formula, symmetry, system, theory, remark, result
"SiH₃Cl* → SiH₂Cl* + H* on TaSi₂(10-12), Si-terminated, 7.9 CH₃O nm⁻² precoverage", -, 1.53 nm² surface supercell, optB88-vdW//rev-vdW-DF2, the same calculation in rev-vdW-DF2 missed its lab check on clean surfaces' barriers; the layer has a lower arrangement that the search missed; the saddle has no imaginary mode on a rigid slab; the surface itself rearranges; the search may have missed a lower arrangement of the layer; may include a further rebuilding of the surface; the saddle is mainly another motion than the bond's breaking, "change in transition-state energy from the clean surface, with both energies relative to the gas 0.66 eV"
"hydroxylated MgO(111), with 13.1 bridging OH per nm²", -, "band of the Si-O stretch of O bonded to three Mg and Si (mixed with the symmetric Mg-O stretch of O bonded to three Mg and Si; one mode per cell) at the reacting site after the step O-H* + SiMe3(NMe2) → O-SiMe3* + HNMe2, 0.9 nm² cell", rev-vdW-DF2, such values missed their lab check in r2SCAN+rVV10; the product may have lower forms, harmonic normal-mode frequency 938 cm^-1
elementary step Hf(NH)F* + H* → Hf(NH)* + HF* on Hf/N-terminated HfN(100), -, -, optB88-vdW//rev-vdW-DF2, "the same calculation in rev-vdW-DF2 missed its lab check; freeing the products takes more than this barrier; the path's real top is probably higher; a lower minimum lies just before the saddle; only an estimate, as no saddle converged; a reactant or product has no intact minimum", Ea relative to separately adsorbed reactants 3.12 eV
Cu₂Al₃, P-3m1, "N-vacancy pair (Nᵢ–Va_Al), vacancy on the 2d Al site, in a hole beside the vacant site", RPBE + defect scattering theory, "not checked against measurements; only metastable, as the same atoms are lower as a pair", "Δρ0,avg/c in the dilute limit 30.1 μΩ cm per at.%"
a-In-Ga-O (cation ratio In:Ga = 1:5), -, "O atom (bonded to 1 In and 2 Ga at 1.86 to 2.12 Å), defect-free quenched configuration #7", r2SCAN, such values missed their lab check; a learned potential made the glass, ¹⁷O NMR quadrupolar coupling parameter C_Q 4.55 MHz; electric field gradient asymmetry parameter 0.64
CoF₂ (110), -, "reaction Co* + F* + Al(CH3)3(g) → Co(CH3)* + AlF(CH3)2(g) at a top Co atom (originally bonded to 5 F), surface unit cell of 1.25 nm²", r²SCAN+rVV10, not checked against measurements, energy change on ligand uptake 0.09 eV
gaseous As(OEt)3, -, name: triethoxyarsine, CCSD(T)//ωB97X-D3(BJ), not checked against measurements, adiabatic IE 8.75 eV
"In-Ga-Zn oxide (amorphous, 2:1:2 metal atomic ratio)", -, "O atom (bonded to 1 Ga and 3 Zn; 3.54 Å from the defect) at interstitial H (charge -1; as a hydroxyl; nearest metals Zn at 2.4 Å, In at 2.5 Å, Zn at 2.6 Å, Zn at 3.0 Å and In at 3.0 Å)", r2SCAN, "not checked against measurements; a learned potential made the glass; it may ionize in a larger cell; metals trap two of the electrons, and in HSE06 such forms are almost never as stable as charge +1; includes a lasting rearrangement of the glass; without the cell's charged background, about 0.2 eV higher per unit of positive charge; with the core hole its sign may differ", initial-state contribution to the O 1s binding energy shift from the average over O atoms in the defect-free film -0.37 eV; initial-state chemical shift of the O 1s XPS binding energy from the same atom's defect-free value -0.01 eV
wurtzite aluminium nitride, P6₃mc, "Ca-Si pair (Ca_Al–Si_Al), charge +1, spin 1/2, about C1 symmetry, nucleus: Si with 4 N at 1.72 to 1.79 Å, part of the defect, 5.26 Å from the atom with the most spin", PBEsol on HSE06 geometries, -, spin density integrated over the atom's Voronoi cell 0.000 electrons
iron platinum, P4/mmm, "(001) surface plane, CuAu-type (L1₀) slab, 18.6 Å thick, 1×1 lateral cell, relaxed, interlayer spacing at the cut 1.86 Å, Fe and Pt terminations on opposite faces, on the Pt-terminated surface, Fe atom at a depth of 1.75 Å below the top atom", PBEsol, -, outward relaxation relative to the bulk-terminated position 0.01 Å; displacement parallel to the surface from the ideal bulk site 0.00 Å; q_Bader 0.70 e; shortest Fe-Pt interatomic distance 2.584 Å; on-site magnetic moment m 2.91 μB
amorphous In-Zn oxide (In:Zn = 1:2), -, "O atom (neighbours Zn at 1.96 Å (which has 4 O), Zn at 1.98 Å (4 O), Zn at 2.01 Å (5 O), In at 2.12 Å (4 O); 3.17 Å from the defect) at an O vacancy with one H 2.0 Å away (charge 0; as H on metal; the missing O was bonded to 2 In and 2 Zn; the metals nearest to the vacant site are Zn at 1.9 Å, In at 2.0 Å, In at 2.2 Å, Zn at 3.0 Å and Zn at 3.3 Å)", HSE06 on r²SCAN geometries, a learned potential made the glass; it may ionize in a larger cell; this form is never the stable one in HSE06, spin-up minus spin-down s-electron count in the atomic PAW sphere 0.005 electrons; p-electron spin moment of the atom within its PAW sphere 0.048 electrons
3C-SiC, F-43m, "Co on C's site, charge +2, 1 unpaired electron, Co relaxed off the site, like an interstitial beside a vacancy", HSE06, "from a small supercell, whose images affect the defect strongly", distance r(Co–C) to the 2 nearest C atoms adjacent to Co or to its site before relaxation 2.09 Å; distance r(Co–Si) to the 2 nearest Si atoms adjacent to Co or to its site before relaxation 2.14 Å; Co–Si distance for the 3rd nearest Si atom among the neighbors of Co and of its initial site 2.14 Å; Co–C distance for the 3rd nearest C atom among the neighbors of Co and of its initial site 2.14 Å; interatomic distance between Co and the 4th nearest of the silicon atoms neighboring it or its starting position 3.36 Å